[r2SCAN] As2Ni4Y(210) surface (No. 136), spin-paired calculation: γ_surf = 1.54 J m⁻²
[PBEsol+DMFT at 600 K with a fixed double counting, paramagnetic] Fe5Ge (No. 123), double counting: fixed, bands: pbesol, kelvin: 600: paramagnetic DMFT band gap = 0.0 eV, maximum persistent local magnetic moment along one axis in the paramagnetic state (DMFT) = 2.18 μB, maximum root-mean-square z component of the instantaneous local moment in DMFT = 2.54 μB